Computed values

Within DFT-HSE06, the Hf_Al–H_i complex in theta-Al2O3 (charge +1, spin 1/2, on the Al site with 6 O at a mean 1.93 Å, about Cs symmetry, nucleus: O with 4 Al at 1.79 to 2.00 Å, 2.48 Å from the atom with the most spin, mean of 2 alike) (remark: this charge is never the stable one) is found to have a p-projected spin magnetization within the atom's PAW sphere of 0.005 electrons.
Within optB88-vdW//rev-vdW-DF2, the formation of HCOO* and H* from HCOOH* on the Rh(211) slab with Cp preadsorbed at a surface density of 1.7 nm⁻² (A = 1.78 nm²) (remark: the same calculation in rev-vdW-DF2 missed its lab check on clean surfaces' barriers; the search may have missed a lower arrangement of the layer; any barrier to entering the layer is left out) is found to have a transition-state energy referenced to the vapour-phase reactant of -0.76 eV.
Within B3LYP-D4/C-PCM with 12 explicit outer waters, [Zn(C7H4O3)(H2O)4](aq) (octahedral, singlet, ligand bound by 1 carboxyl O and 1 phenolic O; ligand, in any protonation state: salicylate) (remark: a structure keeps a stray imaginary mode) is found to have a mean bond length from Zn to the ligand's phenolic O of 2.048 Å, a ⟨r(Zn–O_carboxyl)⟩ of 2.066 Å, a Zn–water bond distance (avg.) of 2.178 Å, a number of hydrogen bonds donated to outer-sphere water molecules of 8 and a no. of H-bonds accepted from outer H₂O of 7.
An O atom (neighbours Ga at 1.84 Å (which has 4 O), Zn at 2.02 Å (4 O), In at 2.18 Å (5 O), Zn at 2.20 Å (5 O)) in melt-quenched amorphous InGaZnO4 (quench rate 3 K/ps) (quenched, defect-free, sample ID 5, 1 eV broadening applied, energy calibrant: measured ZnO peak) was studied in r2SCAN with half a core hole (remark: such values missed their lab check; a learned potential made the glass), where its X-ray absorption onset E_onset at the O K edge (0.25 Mb criterion) equals 531.76 eV, its intensity-weighted mean energy of the O K-edge absorption (528–548 eV) equals 538.74 eV, its oxygen K-edge absorption peak energy (1st of 2 peaks) equals 535.7 eV and its O K-edge NEXAFS peak energy (2nd peak out of 2) equals 540.2 eV.
Within HSE06 on r2SCAN geometries, an O atom (bonded to 3 In and 1 Zn; 2.61 Å from the defect) at interstitial H (charge -1; as H on metal; nearest metals Zn at 1.7 Å, Zn at 1.8 Å, Zn at 1.9 Å, Ga at 3.5 Å and In at 3.5 Å) in amorphous InGaZnO_x (In/Ga/Zn molar ratio 2/1/3) (remark: such values missed their lab check; a learned potential made the glass; usually not the lowest form at this charge; includes a lasting rearrangement of the glass) is found to have a ¹⁷O quadrupolar coupling constant C_Q of 1.64 MHz.
The Ba_Hf–v_O complex in monoclinic HfO2 in P21/c (charge +1, spin 1/2, on the O site with 3 Hf at a mean 2.08 Å, about C1 symmetry, nucleus: Hf with 7 O at 2.06 to 2.25 Å, 3.39 Å from the atom with the most spin) was studied in DFT-HSE06 (remark: this charge is never the stable one; the isotropic part lacks core polarization), where its ¹⁷⁷Hf isotropic hyperfine parameter a_iso equals -5.63 MHz and its axial part (A∥ − A_iso)/2 of the ¹⁷⁷Hf hyperfine tensor equals -0.13 MHz.
Mo diffusion along the Σ11 [1-10] symmetric tilt boundary with a (113) boundary plane in fcc Ir was studied in DFT-PBEsol (remark: the same calculation in r2SCAN missed its lab check), where its activation energy for diffusion along [1-10] (including any defect formation energy) equals 3.05 eV, its activation energy for diffusion along [33-2] (including any defect formation energy) equals 4.45 eV, its activation energy difference relative to bulk diffusion, along the easiest direction equals -1.92 eV and its ΔQ + E_seg for the direction of lowest activation energy, with ΔQ = Qgb − Q_bulk equals -1.96 eV.
Within r2SCAN ΔSCF, a metal with a share of the trapped electrons at an O vacancy holding one H (charge -1; with two electrons trapped on metals) in amorphous In-Zn oxide (In:Zn = 1:1) (remark: not checked against measurements; a learned potential made the glass; most sites may ionize in a larger cell; some sites aren't minima in HSE06; most sites are probably less stable than at charge +1) is found to have a dispersion (1 s.d.) of indium 3d core-level shifts among the 20 such sites occupied by indium of 0.26 eV.
a Si3≡Si• dangling bond near the Al2O3/Si(001) interface (0.9 Å into the Si from interface 1, the upper (001) face of Si against Al2O3, total charge 0, reaction: Si-H + NH3 → Si-NH2 + H2) was studied in DFT-HSE06 (remark: one path at one site in one model; an end point may not be fully relaxed; the path dips below its start; not checked against measurements), where its ΔE_rxn equals -0.62 eV.
Within r2SCAN+rVV10, the restructured bare (0001) surface of β-Si3N4 following adsorption of 1.3 molecules of HF per square nanometer (cell area 1.50 nm²) (remark: from a provisional projection) is found to have a ⟨ICOHP⟩ of F–Si bonds, added F bound to 1 Si of -8.98 eV and a mean F-Si bond order (ICOBI) for added F bonded to 1 Si of 0.67.
Within r2SCAN+rVV10, one N2 molecule on an unsupported monolayer of h-BN perforated by an 16-atom pore with the four-ring pyrene geometry and 10 singly H-capped rim atoms (at the physisorption energy minimum on the upper face of the relaxed, face-asymmetric defect) is found to have a max. atomic displacement (sheet) of 0.42 Å and a net magnetic moment of 0.00 Bohr magnetons.
Within PBEsol on r2SCAN+rVV10 geometries, a freestanding AlN thin film with (0001) orientation and 7 cation layers derived from the wurtzite structure (P63mc) (2×2 cell, 3 OH⁻ on the positive face and 3 H⁺ on the negative face, 1 In substituting Al per 33 Å² cell, dopants in the outermost cation layer of the positive face) (remark: the same calculation in r2SCAN+rVV10 missed its lab check) is found to have an E_seg of In from mid-film, negative = favorable of -1.037 eV per In.
An In atom (bonded to 5 O; 3.95 Å from the defect) at interstitial H (charge -1; as H on metal; nearest metals Zn at 1.7 Å, In at 2.1 Å, In at 2.2 Å, In at 3.0 Å and In at 3.0 Å) in amorphous indium-zinc oxide (2:1 In:Zn) was studied in LAK on r2SCAN geometries (remark: such values missed their lab check, which had only other elements; a learned potential made the glass; usually not the lowest form at this charge; the sign means little, as η is near 1), where its ¹¹⁵In quadrupolar coupling constant C_Q equals -233 MHz.
the oxidative attack of the ClO⁻ ion in water on the Si–Si bond of Si(OH)F-Si at a (100)-type edge of the hydrogen-terminated Si10 cage model of silicon (reactants plus 3 explicit H2O, etchant conc. 1 M, multistep oxidative route) was studied in PBE0-D3(BJ)/SMD//B3LYP-D4 (remark: this method missed its lab check), where its free energy of the pre-reaction complex with respect to the isolated reactants at 25 °C equals 5.1 kJ/mol, its G_rel of the intermediate (adduct, 25 °C, separated reactants as reference) equals 10.3 kJ/mol, its Gibbs energy of the second transition state relative to the separated reactants (Si-O forms, Si-Si breaks and O-Cl breaks, 25 °C) equals 18.0 kJ/mol and its ΔG of the product complex vs. separated reactants (25 °C) equals -457.5 kJ/mol.
The point defect Cd_i in N5Ta4 in I4/m was studied in RPBE on r2SCAN geometries (remark: not checked against measurements), where its E_sol(Cd) vs. bulk Cd equals 4.71 eV.
An In atom (bonded to 5 O; to 6 O without the defect; 2.81 Å from the defect) at interstitial H (charge -1; as H on metal; nearest metals In at 1.9 Å, In at 1.9 Å, In at 2.8 Å, Ga at 3.0 Å and Ga at 3.1 Å) in amorphous In-Ga-Zn oxide (In:Ga:Zn = 2:3:1) was studied in DFT-r2SCAN (remark: such values missed their lab check, which had only other elements; a learned potential made the glass; usually not the lowest form at this charge; includes a lasting rearrangement of the glass), where its ¹¹⁵In quadrupolar coupling constant C_Q equals 221 MHz and its asymmetry parameter of the nuclear quadrupole interaction equals 0.29.